Computed values

Formula & Space group & Case & Functional & Remark & Result \\
\hline
HfO$_2$ & Pca2$_1$ & complex of a Ta dopant on a Hf site and a Mg dopant on a Hf site, charge 0, spin 1/2, about C1 symmetry, nucleus: O with 3 Hf at 2.01 to 2.22 Å, 2.58 Å from the atom with the most spin & r2SCAN on HSE06 geometries & this charge is never the stable one; the electron may be partly the host's own; in a test radical the isotropic part was over 25% off the all-electron value & ¹⁷O isotropic hyperfine coupling constant -16.8 MHz; ¹⁷O anisotropic hfi parameter (A∥ − a)/2 -14.9 MHz \\
bare Cu(100) slab & - & O atom (in OH; bonded to H, and to 4 Cu of the surface) of the adsorbed product of the step H2O → OH* + H* (H2O dissociates at a bond to H), surface concentration Γ = 0.99 nm⁻² & r2SCAN+rVV10 & the product may have lower forms & bonded O–H distance 0.97 Å; minimum adsorbate–substrate bond length d(O–Cu) 2.13 Å; maximum O–Cu bond distance to the substrate 2.14 Å; vertical offset Δz from the highest non-H atom of the pre-adsorption surface 1.1 Å \\
CH$_2$CHCH$_2$* → CH$_2$CHCH* + H* on the Al-terminated Ni$_2$Al$_3$(10$\bar{1}$1) surface & - & - & harmonic transition-state theory on rev-vdW-DF2 & this method missed its lab check on barriers & log10(k$_1$/s⁻¹), forward step, T = 200 °C 1.0; log10(k$_1$/s⁻¹), forward step, T = 300 °C 3.2; log10(k$_1$/s⁻¹), forward step, T = 400 °C 4.8; log10 k$_b$ (s⁻¹ per site, unit coverages) at 300 °C 3.4 \\
OH-terminated α-cristobalite SiO$_2$(101) bearing 4.9 single Si–OH groups per square nanometer & - & P atom (in C4H12N2P; bonded to 2 N, and to O of the surface) of the adsorbed product of the step O-H* + P(NMe2)3 → O-P(NMe2)2* + HNMe2, surface concentration Γ = 0.61 nm⁻² & r2SCAN+rVV10 & the product may have lower forms & smallest bond length d(P–N) 1.67 Å; largest bond length d(P–N) 1.72 Å; P–O bond length to the surface 1.63 Å; vertical offset Δz from the highest non-H atom of the pre-adsorption surface 1.0 Å \\